Calculated properties

BaMg6Ga2 (P4/mmm) / r2SCAN / bulk modulus 39 GPa
Ba2SbI (R-3m) / r²SCAN+rVV10 / bulk modulus 24 GPa
hexagonal Laves phase HfFe2 / r2SCAN / bulk modulus 150 GPa
monoclinic Cs4TlBi3 (P21/c) / r²SCAN+rVV10 / bulk modulus 14 GPa
orthorhombic Dy2Pd2Ge3 (Cmcm) / r2SCAN / bulk modulus 114 GPa
Gd2MgO4 (Pnma) / r2SCAN / bulk modulus 86 GPa
Y3CuO6 (Ia-3) / r2SCAN / bulk modulus 138 GPa
tetragonal MgPd6Sn (P4/mmm) / r²SCAN+rVV10 / bulk modulus 163 GPa
KSi2P3 (C2/c) / r2SCAN / bulk modulus 46 GPa
Chevrel-phase DyMo6Se8 / r2SCAN / bulk modulus 81 GPa
tetragonal MgHg4In2Te8 (I-4m2) / r²SCAN+rVV10 / bulk modulus 34 GPa
tetragonal CeThSi (I4/mmm) / r²SCAN+rVV10 / bulk modulus 83 GPa
tetragonal CaScBi (I4/mmm) / r²SCAN+rVV10 / bulk modulus 49 GPa
TlHfF5 (P21/c) / r2SCAN / bulk modulus 53 GPa
tetragonal Ba8Ta7WO16N8 (P4mm) / r2SCAN / bulk modulus 134 GPa
Mg24CdZn4Ni3O32 (I4/mmm) / r²SCAN+U / bulk modulus 172 GPa